| Formula | Symmetry | Case | Functional | Remark | Result |
|---|---|---|---|---|---|
| bare, unpassivated NiSi(010) (space group No. 62, Pnma setting, b shortest) | - | N atom (bonded to 2 C and Sn; one of 2 alike) of intact adsorbed Sn(NMe2)4, coverage 0.44 per nm² | r2SCAN ΔSCF on r2SCAN+rVV10 geometries | its lab check passed, but had no case like this; the thin slab distorts; the surface is metastable, as it has a lower form; at best metastable, as a reacted form is lower | N 1s core-level binding energy relative to E_F (calibrated against one experimental peak) 397.14 eV |
| polar o-ZrO2 with 3.12% of the cations replaced by Be and 1.56% of the O sites left vacant as compensation | - | (001) film at +2% biaxial strain, one quasi-random Zr31BeO63 cell, uniform polarization reversal with the polar and spacer layers swapping roles | r2SCAN+rVV10 | not checked against measurements; the path passes a structure below both polar states | barrier height for polarization switching 20.3 meV per formula unit |
| amorphous InGaZnO4 of low density (5.24 g/cm³) | - | Zn atom (neighbours O at 1.87 and 1.91 Å; nearest metal In at 2.91 Å; 1.84 Å from the defect) at an O vacancy with one H 3.8 Å away (charge 0; as H on metal; the missing O was bonded to 1 In and 2 Zn; the metals nearest to the vacant site are Zn at 1.8 Å, In at 1.9 Å, Zn at 2.1 Å, Zn at 2.5 Å and Zn at 3.2 Å) | LAK on r2SCAN geometries | not checked against measurements; a learned potential made the glass; the isotropic part lacks core polarization; this form is never the stable one in HSE06 | Fermi contact term a_iso for ⁶⁷Zn 201 MHz; ⁶⁷Zn HFC tensor principal value of least magnitude 190 MHz; principal ⁶⁷Zn hyperfine coupling constant of intermediate magnitude 195 MHz; ⁶⁷Zn hyperfine tensor eigenvalue of greatest magnitude 217 MHz |
| polar orthorhombic (Pca21) Hf0.25Zr0.75O2 with Mg on 3.12% of the cation sites and compensating vacancies on 1.56% of the O sites | - | stress-free, one quasi-random Zr24Hf7MgO63 cell | LDA | not checked against measurements | average high-frequency dielectric constant ε_∞ 5.33 |
| an O vacancy near the interface of amorphous Y2O3 on amorphous SiO2 | - | 2.7 Å into the amorphous Y2O3 from interface 1, at a site bonded to 4 Y | TASK | one site in one model; not converged with the cell's size; the same calculation in HSE06 missed its lab check | Hubbard U of the defect level, U_eff, with q = -1 as the middle charge state 0.66 eV |
| Ir deposition on an Ir(111) substrate by thermal ALD with sequential exposures to IrH(PF3)4 and then H2O2 | - | doses: 10 Pa for 2 s then 100 Pa for 10 s, with 5 s purges | a mean-field microkinetic model on optB88-vdW//rev-vdW-DF2 (worse than guessing on published processes) | this model missed its lab check; self-limited growth; not yet steady | net Ir atom uptake per ALD cycle at 200 °C 3.4 atoms/nm² |
| (10-10) surface of GaN, capped with one OH per top-layer Ga and one H per top-layer N, in which 6.1 OH per nm² have been replaced by Br | - | 0.99 nm² cell | r2SCAN+rVV10 | - | broken back-bond count per simulation cell 0 |
| gas-phase dissociation TaCl3(OiPr)2 → TaCl3(OiPr) + OiPr | - | - | B2GP-PLYP-D3(BJ)//ωB97X-D3(BJ) | not checked against measurements | bond strength (BDE, 0 K) 4.56 eV |
| a shorted capacitor of wurtzite Al0.67Sc0.33N (0001) on Pt(111) and under W-ended WN(0001) | - | 8 cation planes thick, ordered alloy with zigzag chains of the rarer cation, fcc Pt and NiAs-type WN strained to fit the film, abrupt single-domain model, polarized away from the top interface | RPBE on r2SCAN+rVV10 geometries | not checked against measurements | out-of-plane E-field in the film (negative if depolarizing) 7.9 MV/cm |
| C | Fd-3m | Te on C's site, charge +1, 1 unpaired electron | r²SCAN | - | distance between Te and its nearest C neighbour 1.90 Å; spring constant for stretching between tellurium and the closest carbon atom 28.9 eV/Å²; Te–C distance (2nd to 3rd nearest C atoms) 1.90 Å; Te–C stretching force constant for the 2nd to 3rd nearest C atoms 24.9 eV/Å²; Te–C distance (4th nearest C atom) 1.93 Å; spring constant along the line from tellurium to the 4th closest carbon atom 26.4 eV/Å² |
| hydroxylated m-HfO2(001) with 7.6 bridging OH per nm² | - | reaction O-H* + O-AlMe(OiPr)* → (O)2Al(OiPr)* + CH4 (later ligand exchange; following O-H* + AlMe2(OiPr) → O-AlMe(OiPr)* + CH4; the grafted Al is bonded to two O and one OH of the surface), 1.06 nm² cell | RPBE//r2SCAN+rVV10 | r2SCAN+rVV10 missed its lab check on barriers | energy barrier 1.01 eV; transition-state energy relative to the adsorbed products 1.18 eV |
| freestanding Hf0.5Zr0.5O2 membrane with (101) faces and 6 cation layers, derived from the tetragonal P42/nmc polymorph | - | indexed on a 3.6 × 3.6 × 5.2 Å cell, Hf and Zr in alternate planes, 1×2 cell, bare, doped with 1 Si for Hf per 90 Å² cell, dopants in the middle layers | r2SCAN+rVV10 | not checked against measurements | ΔE_sol (reactant α-cristobalite, product m-HfO2) 0.680 eV per Si |
| tetragonal P42/nmc ZrO2 with Zn and Mo substituting 6.25% and 6.25% of the cations, respectively | - | stress-free, one quasi-random Zr28Zn2Mo2O64 cell | HSE06 | not checked against measurements; the tetragonal cell is distorted, and is tetragonal only on average; the cell is held, and may deform if free | average high-frequency dielectric constant ε_∞ 4.73 |
| (2×1) Si(001) with H termination everywhere else | - | band of the antisymmetric C-H stretch of CH3 bonded to Si (2 modes per cell) at the reacting site after the step SiH3CH3(g) → SiH3* + CH3* (at the two atoms of one dimer (bare Si and bare Ge)), 2.4 nm² cell | rev-vdW-DF2 | the product may have lower forms | average bond length for the stretching mode 1.103 Å |
| reaction TiCpCl* → TiCl* + (Cp)* on Si/Ti-terminated Ti5Si3(0001) | - | - | harmonic transition-state theory on optB88-vdW//rev-vdW-DF2 | the same calculation in rev-vdW-DF2 missed its lab check on barriers; the program warned about an electronic state; the saddle has no imaginary mode on a rigid slab | log₁₀ of the forward rate constant k_f (s⁻¹) at 200 °C 4.9; log₁₀ of the forward rate constant k_f (s⁻¹) at 300 °C 6.3; log₁₀ of the forward rate constant k_f (s⁻¹) at 400 °C 7.4; log10 of the backward rate constant in site⁻¹ s⁻¹ at 300 °C and unit coverages 9.1 |
| N substituting for O, with F added, near the a-HfO2/a-In2O3 interface | - | 5.5 Å into the amorphous In2O3 from interface 1 | HSE06 | one site in one model; includes a wider rearrangement of the stack; an unsure charge correction; not checked against measurements | energy released on binding a free F atom, with the defect in charge state +4 both before and after 4.11 eV |
| perovskite-phase BaZrO3 with Al occupying 1 of the Zr sites and F occupying 1 of the O sites in 8 formula units | - | lowest arrangement found, stress-free, space group P4 | r2SCAN+rVV10 | not checked against measurements; its symmetry isn't settled | Zr effective coordination number 5.9; maximum Zr displacement from the ideal position 0.18 Å; ⟨Al–X⟩ bond length 1.978 Å; shortest Al bond length 1.889 Å; Al effective coordination number 5.8; maximum Al displacement from the ideal position 0.12 Å |
| interstitial O near the a-Al2O3/a-In3GaZn2O8 interface | - | 0.3 Å into the amorphous Al2O3 from interface 1, bonded to 3 Al at charge 0, bonded to 3 Al + 1 In at charge -2 | r²SCAN | one site in one model; shallow levels aren't counted; the defect moves or rebonds away from this site | stable charge state at the VBM of amorphous In3GaZn2O8 0.00 e; charge state of lowest formation energy at the conduction band minimum of amorphous In3GaZn2O8 -2 e |
| near-interface Se vacancy with one extra Cl atom in the a-HfO2/1L WSe2 stack | - | 1.6 Å into the monolayer WSe2 from interface 1 | HISS | one site in one model; a metastable level in HSE06; its depth differs with its charge; the same calculation in HSE06 missed its lab check | energy separation from the monolayer WSe2 VBM up to the (0/-1) transition level 0.99 eV |
| amorphous In-Ga-Zn oxide (In:Ga:Zn = 1:1:2) | - | Zn atom (with a share of the trapped electrons; neighbours O at 1.96, 2.01 and 2.10 Å; nearest metal In at 2.75 Å; 1.94 Å from the defect) at an O vacancy with one H 4.3 Å away (charge -1; as H on metal; the missing O was bonded to 2 In and 2 Zn; the metals nearest to the vacant site are In at 1.7 Å, Zn at 1.9 Å, Zn at 2.0 Å, Zn at 2.6 Å and Zn at 3.3 Å) | LAK on r2SCAN geometries | such values missed their lab check; a learned potential made the glass; it may ionize in a larger cell; metals trap two of the electrons, and in HSE06 such forms are almost never as stable as charge +1; includes a lasting rearrangement of the glass | electric quadrupole interaction constant C_Q(⁶⁷Zn) 14.1 MHz; asymmetry parameter of the nuclear quadrupole interaction 0.69 |
| gaseous B(CH2tBu)Cl2 | - | name: dichloro(neopentyl)borane | binary-encounter-Bethe (BEB) theory on G0W0 levels//ωB97X-D3(BJ) | this method missed its lab check | total electron-impact ionization cross section at the peak 22.9 Å² |
| amorphous In-Ga-Zn oxide (In:Ga:Zn = 2:3:1) | - | In atom (bonded to 6 O; 2.90 Å from the defect) at interstitial H (charge +1; as a hydroxyl; nearest metals Ga at 2.5 Å, Zn at 2.6 Å, Zn at 2.8 Å, In at 2.9 Å and In at 2.9 Å) | LAK on r2SCAN geometries | such values missed their lab check, which had only other elements; a learned potential made the glass | ¹¹⁵In quadrupole coupling C_Q (eQV_zz/h) -119 MHz |
| MgAl2O4 spinel | - | Pd_i | r2SCAN with HSE06 band edges | a further charge may be stable; a lower state may be missing; the guest may have taken a host atom's site | highest thermodynamically stable charge state 4 e |
| pristine TiN (100) facet | - | Cl atom (bonded to Si, and to Ti of the surface; one of 2 alike) of intact adsorbed SiCl2, coverage 0.86 per nm² | r2SCAN ΔSCF on r2SCAN+rVV10 geometries | its lab check passed, but had no case like this | Cl 2p3/2 core-level binding energy relative to E_F (calibrated against one experimental peak) 200.01 eV |